First-principles data

bare Ru(0001), surface Ru atom (bonded to 9 Ru, and to Mo of the adsorbate; level with the adsorbate-free surface's top heavy atom; one of 2 alike) beside intact adsorbed Mo(C6H6)2, coverage 0.99 per nm² by r²SCAN on r²SCAN+rVV10 geometries (remark: partly dissociated, with a bond stretched by over 18%; at best metastable, as a reacted form is lower) → initial-state Bader charge of Ru (no core hole) -0.15 e, q_Bader(Ru) with the core hole (hole charge included) -0.43 e